Task: estimate the vdW-DF2 result for Sb substituting for Ni (Sb_Ni) in 2H-BaNiO₃ (1 in 12).
Answer: net spin moment of the cell 1 μB and largest spin moment on one atom 0.328 μB